DFT results

| compound | space group | method | volume-normalised absorption cross-section of a small spherical particle in water over 400–700 nm [μm²/μm³] | volume-normalised absorption cross-section of a small spherical particle in water over 700–1350 nm [μm²/μm³] |
|---|---|---|---|---|
| AgAu3Sn2 | Cmcm, #63 | r²SCAN | 15 | 3.3 |